First-principles data

hexagonal Nb₄SnB₂P [P6̄m2, No. 187]; r²SCAN; real part ε_1 of the complex permittivity for 633 nm light 8.2; dielectric loss factor ε″ at 633 nm wavelength 25
tetragonal TlVCl₄ [I4₁/amd, No. 141]; HSE06; calculated E_g^dir 3.29 eV; calculated SOC-corrected band gap 3.16 eV